r2SCAN+rVV10//rev-vdW-DF2 run on elementary step IrO(cod)(ads) → IrO(ads) + cod(ads) on Ir(100), cod: 1,5-cyclooctadiene (remark: this method puts whole depositions too far uphill) finished: reaction energy (each species adsorbed separately) = -0.86 eV
r2SCAN+rVV10//rev-vdW-DF2 run on reaction Zr(CH3O)(MeCp)(CH3)* → Zr(CH3O)(MeCp)* + CH3* on Si-terminated ZrSi2(021) (axes c < a < b) (remark: this method puts whole depositions too far uphill) finished: reaction energy (each species adsorbed separately) = -1.17 eV